First-principles data

gaseous AlH2(NHMe) (name: dihydrido(methylamido)aluminium) was studied in ωB97M-V without VV10//ωB97X-D3(BJ), where its dipole moment equals 1.15 D. Within scalar-relativistic r2SCAN, the isolated neutral Fe–Bi diatomic system (lowest electronic state found, positive if the Bi end is positive) is found to have a dipole moment (2.4 Å apart) of -2.67 D. Within scalar-relativistic r2SCAN, the isolated neutral Cl–Br diatomic system (lowest electronic state found, positive if the Br end is positive) is found to have a dipole moment (0.2 Å apart) of -1.34 D, a dipole moment (0.25 Å apart) of -2.38 D, a dipole moment (0.3 Å apart) of -2.79 D, a dipole moment (0.35 Å apart) of -3.44 D, a dipole moment (0.4 Å apart) of -1.87 D and a dipole moment (0.45 Å apart) of -2.30 D. gaseous Ir(allyl) (name: (allyl)iridium) was studied in ωB97M-V without VV10//ωB97X-D3(BJ), where its dipole moment equals 1.14 D.